Calculated properties

| Compound | Symmetry | Case | Theory | Remark | Result | expt. |
|---|---|---|---|---|---|---|
| Sn6SSe3Te2 | Pm, No. 6 | - | PBE | doubtful: it includes the strain energy of another functional's geometry | energy of formation -0.35 eV per atom | - |
| Rb2PdC2 (rubidium palladium carbide) | P-3m1, No. 164 | +0.75% (0001) biaxial strain | PBE | - | strain normal to the (0001) plane -0.061 % | - |
| Pt2Ni2GeSi3 | P4mm | - | PET-OMat-S (machine-learned potential) | - | lowest optical phonon at the zone centre (negative if imaginary) 68.59 cm⁻¹ | - |
| Ta2O5 (tantalum oxide) | Pmmn, No. 59 | - | HSE06@PBE | - | computed band gap 4.09 eV | Ta2O5 (phase not stated): band gap = 3.9 eV |